Calculated properties

MgPd4In3 (space group I4/mmm) by r2SCAN => resistivity times mean free path along worst axis 10.1 ×10⁻¹⁶ Ω m²
Ir₂Mg₄LaCa (space group Amm2) by r2SCAN => resistivity times mean free path along worst axis 31.6 ×10⁻¹⁶ Ω m²
NiHf₄Ge₄ (space group C2/m) by r2SCAN => resistivity times mean free path along worst axis 24.2 ×10⁻¹⁶ Ω m²
V₃Ag₂TeS₆ (space group Amm2) by r2SCAN => resistivity times mean free path along worst axis 138 ×10⁻¹⁶ Ω m²
GaMg₂Ca (space group P4/nmm) by r2SCAN => resistivity times mean free path along worst axis 114 ×10⁻¹⁶ Ω m²
Pt₂MgCa₂Ge₃ (space group Cm) by r2SCAN => resistivity times mean free path along worst axis 35.0 ×10⁻¹⁶ Ω m²
Ir₂Y₃Si₃ (space group Cmcm) by r2SCAN => resistivity times mean free path along worst axis 43.0 ×10⁻¹⁶ Ω m²
ZnFeP₂O₈ (space group P2₁/m) by r2SCAN+U => resistivity times mean free path along worst axis 487 ×10⁻¹⁶ Ω m², spin polarisation of current 100 %
Zn₆Nd₂Ge₃ (space group P-62m) by r2SCAN => resistivity times mean free path along worst axis 80.8 ×10⁻¹⁶ Ω m²
Pd₃Sr₂Sb₂ (space group C2/m) by r2SCAN => resistivity times mean free path along worst axis 72.9 ×10⁻¹⁶ Ω m²
Fe₄LaSi (space group Cmmm) by r2SCAN => resistivity times mean free path along worst axis 38.1 ×10⁻¹⁶ Ω m²
PdYbAs (space group P-62m) by r2SCAN => resistivity times mean free path along worst axis 29.9 ×10⁻¹⁶ Ω m², spin polarisation of current 34 %
AuRuHf₂ (space group P4/mmm) by r2SCAN => resistivity times mean free path along worst axis 12.0 ×10⁻¹⁶ Ω m²
Ba2NiCu3Si2 (space group P3m1) by r2SCAN => resistivity times mean free path along worst axis 43.6 ×10⁻¹⁶ Ω m²
Ti2NbSi2 (space group P4/mbm) by r2SCAN => resistivity times mean free path along worst axis 20.7 ×10⁻¹⁶ Ω m²
Ir₃Rh₃Ti₂ (space group Pmmm) by r2SCAN => resistivity times mean free path along worst axis 8.49 ×10⁻¹⁶ Ω m²